First-principles data

orthorhombic Al4 Ga2 O10 [Pnnm, no. 58] | r2SCAN with spin–orbit coupling | SOC-induced valence-band spin splitting 0.00 meV | linear-in-k valence-band spin-splitting parameter 0.00 eV Å | spin-splitting energy ΔE (CB) 0.00 meV | coefficient α of the linear-in-k spin splitting in the conduction band 0.00 eV Å
triclinic C₂₂H₁₆N₂O₈ [P-1, no. 2] | r2SCAN+rVV10 | avg. Bader vol. (C) 9.1 Å³ | avg. Bader vol. (H) 4.5 Å³ | avg. Bader vol. (O) 16.7 Å³ | avg. Bader vol. (N) 12.9 Å³
triclinic thallium strontium iron bromide TlSrFe₂Br₈ [P1, no. 1] | r2SCAN+U+rVV10 | electron mass 3° off the [1−10] direction 28 m₀ | electron mass 2° off the [110] direction 40 m₀
tetragonal potassium cobalt oxide KCoO₂ [P4/nmm, no. 129] | r2SCAN+U | electron effective mass in the ab plane 3.8 m₀ | electron effective mass me* along the c direction 5.9 m₀
trigonal Ba-Ca-Bi compound Ba₂CaBi₂ [P-3m1, no. 164] | r2SCAN+rVV10 | density of states effective mass for electrons 0.18 m₀ | effective density of states for electrons at room temperature 1.9e+18 cm⁻³ | energy offset of the second conduction band from the first 0.65 eV | hole eff. mass 0.33 m₀ | effective hole mass for density of states calculations 0.80 m₀ | VB effective density of states at room temperature 1.8e+19 cm⁻³
orthorhombic La-Pt-Zn compound La₂Pt₅Zn₅ [Pmmm, no. 47] | r²SCAN | 5d-projected local density of states at the Fermi level per eV per lanthanum atom 0.84 | 4f-projected local density of states at the Fermi level per eV per lanthanum atom 0.082 | 5d-projected local density of states at the Fermi level per eV per platinum atom 0.19 | 3d-projected local density of states at the Fermi level per eV per zinc atom 0.012
tetragonal Ba-Mg-Sn compound BaMgSn₃ [I4mm, no. 107] | r²SCAN | reflection dip wavelength λ_dip 600 nm | reflectivity at the bottom of the spectral dip 51 %
monoclinic titanium vanadium oxide Ti₄V₂O₉ [Cc, no. 9] | r2SCAN+U shifted to the HSE06 gap | refractive index (589 nm, nearly ⊥ bc plane) 3.52 | n at 589 nm along the indicatrix axis 6° from the crystallographic c axis 3.43 | n (E ∥ b, λ = 589 nm) 3.70
rhombohedral Ba-Au-Sn compound BaAu₂Sn [R-3m, no. 166], Sn-119 Mossbauer data | r²SCAN | isomer shift at Sn nuclei (CaSnO₃ or SnO₂ standard) 1.93 mm/s | Mössbauer quadrupole splitting of tin 0.55 mm/s | tin electric field gradient (Vzz) -6.68 ×10²¹ V/m² | EFG asymmetry parameter η at the Sn site 0.00
orthorhombic copper gallium germanide Cu₄GaGe [Imma, no. 74] | r²SCAN | reflection dip wavelength λ_dip 500 nm | reflectivity at the bottom of the spectral dip 57 %
Rb3InH6 [Cmc21] | r²SCAN | splitting of the top two valence bands 0.02 eV
monoclinic sodium molybdenum fluoride NaMoF₆ [C2/m, no. 12] | r2SCAN+U | sodium electric field gradient (Vzz) -0.34 ×10²¹ V/m² | EFG asymmetry parameter η at the Na site 0.34 | absolute value of eQV_zz/h at the sodium nucleus 0.856 MHz | highest-frequency Na NQR line 0.436 MHz | molybdenum electric field gradient (Vzz) 17.3 ×10²¹ V/m² | EFG asymmetry parameter η at the Mo site 0.12